{"formula": "neutral complex [Te(H₃SiO₄)(OH)₃] in water", "case": "seesaw, singlet, ligand bound by 1 O, protonated at O ×3; ligand, in any protonation state: silicate", "xc": "B3LYP-D4/C-PCM with no outer waters", "Te–ligand bond length (O donor) [Å]": 2.105, "shortest distance from Te to a coordinated hydroxide oxygen [Å]": 1.961, "maximum Te–O bond length to a hydroxide ligand [Å]": 2.036}